Computed values

DD-RSH-CAM run on tetragonal GeSi3 in No. 115, Au_i defect, ordered phase of the alloy (remark: a lower state may be missing; a charge may not be stable; this method missed its lab check on levels) finished: zero phonon line (hole capture at charge 0) = 0.68 eV, relaxation energy (hole capture at charge 0) = 0.10 eV, mean phonon energy (hole capture at charge 0) = 19 meV, classical barrier to nonradiative capture (hole capture at charge 0) = 0.82 eV, emission peak if radiative (hole capture at charge 0) = 0.58 eV, emission width at 300 K (hole capture at charge 0) = 0.17 eV
r2SCAN-D4/SMD//B3LYP-D4 with no outer waters run on aqueous conversion of [Ce(SO4)2(OH)(H2O)3]⁻ (distorted dodecahedral, singlet, ligand bound by 4 sulfuryl O) to [Ce(SO4)2(OH)(H2O)3]⁻ (pentagonal bipyramidal, singlet, ligand bound by 3 sulfuryl O), ligand, in any protonation state: sulfate (remark: not checked against measurements) finished: standard Gibbs energy change at 25 °C = 11.6 kJ/mol
binary-encounter-Bethe (BEB) theory on Hartree-Fock orbitals with an ωB97M-V threshold run on gaseous W(tBu)Cl5, name: (tert-butyl)pentachlorotungsten (remark: not checked against measurements; Hartree-Fock's electronic state may differ from DFT's) finished: peak total electron-impact ionization cross section = 29.1 Å², electron energy at the peak of the ionization cross section = 74 eV
rev-vdW-DF2 run on amorphous SiO2 with 4.1 OH per nm², band of the C-C stretch of CH bonded to two C and Hf (mixed with the skeletal bend at Hf bonded to five C, N and two O; the lower in wavenumber of 2 such; one mode per cell) at the reacting site after the step O-H* + O-Hf(C5H5)(NMe2)2* → (O)2Hf(C5H5)(NMe2)* + HNMe2 (earlier: HfCp(NMe2)3 binds at O-H and loses NMe2 as HNMe2), 1.5 nm² cell (remark: such values missed their lab check in r2SCAN+rVV10; one small patch, and a learned potential made the glass; the product may have lower forms) finished: harmonic wavenumber = 1123 cm-1
DD-PBE0 on HSE06 geometries run on AlN (aluminum nitride), Si_Al defect, net charge 0, electron spin 1/2, roughly Cs local symmetry (remark: this charge is never the stable one) finished: net spin on all the Al atoms = 0.39 electrons, net spin on all the N atoms = 0.38 electrons, net spin on all the Si atoms = 0.23 electrons
PBEsol ΔSCF on r2SCAN geometries run on α-Al2O3 in R-3c, Ge on Al's site next to interstitial H, charge 0, atom: Ge with 1 H at 1.48 Å and 6 O at 2.02 to 2.04 Å, part of the defect (remark: such values missed their lab check) finished: core-level Ge 2p binding-energy shift (relative to Ge on Al's site at charge +1) = -1.22 eV
HSE06 on r2SCAN+rVV10 geometries run on polar o-phase ZrO2 with Ce on 12.5% of cation sites, the dopants occupying neighbouring cation planes one after another, perpendicular to the Pca2_1 c axis, stress-free Zr28Ce4O64 supercell, uniform polarization switching through the Pbcm phase, oxygen passing through the cation planes finished: calculated band gap (at the transition state) = 3.93 eV
a mean-field microkinetic model on r2SCAN+rVV10//rev-vdW-DF2 (worse than guessing on published processes) run on thermal ALD of Rh on Rh(111) from Rh(acac)(CO)2, then N2O, doses: 10 Pa for 2 s then 100 Pa for 10 s, with 5 s purges, acac: acetylacetonate (remark: this model missed its lab check; the model has no sink for the precursor's carbon, so any that stays limits growth; the slab's lower magnetic state isn't used; self-limited growth) finished: net Rh growth per cycle (300 °C) = 4.7 atoms/nm²
PBE0-D3(BJ) on r2SCAN+rVV10 geometries run on B/P co-doped amorphous silica (3 B and 2 P per 14 Si, Si28B6P4O75 supercell), reaction B-O + H2O → B-OH + H-O of one molecule with one B-O bond, for cleavage of an individual 1.36 Å B–O bond chosen for a low-lying transition state, target B bearing 3 O, departing O shared by 1 B and 1 Si, bridging angle 160° (remark: barely checked against measurements; the glass is a bond-switching model; probably about 0.2 eV too low, to judge by coupled cluster on molecules) finished: transition-state energy (relative to the free gas and the empty glass) = 0.34 eV, activation barrier (from the molecule's lowest state beside the bond) = 0.86 eV
PBEsol on rescaled r2SCAN geometries run on cubic Ir in No. 225, cleavage along the (311) plane, cut across the 1.16 Å interlayer gap (remark: not checked against measurements) finished: relaxed work of separation (both faces together, in the 1×1 cell) = 6.66 J/m², rigid work of separation (both faces together, unrelaxed) = 7.10 J/m², peak traction (in rigid separation, estimated at r2SCAN's peak opening) = 43.7 GPa
PBEsol (partly with r2SCAN force constants) + T-matrix and Boltzmann transport run on baddeleyite-type HfO2, Be_Hf defect, defect charge -2, off-center Be resembling an interstitial next to a vacancy, scattering by free carriers excluded, 1e20 defects per cm³, mean over crystal directions (remark: the same calculation in r2SCAN missed its lab check on dopants that give free carriers; the defect's scattering is probably a little low; the host's anharmonic force constants fit less well than usual) finished: lattice thermal conductivity at 200 K = 13.9 W/(m K), lattice thermal conductivity at 400 K = 7.70 W/(m K), lattice thermal conductivity at 600 K = 5.52 W/(m K)
optB88-vdW//rev-vdW-DF2 run on reaction Mo(N(CH3)2)3(NH)* + H* → Mo(N(CH3)2)2(NH)* + HN(CH3)2* on Mo/N-terminated β-Mo2N(001) (remark: the same calculation in rev-vdW-DF2 missed its lab check; the saddle is only one stage's, and another may be higher; DFT didn't follow the whole path) finished: activation barrier from the separately adsorbed reactants = 1.32 eV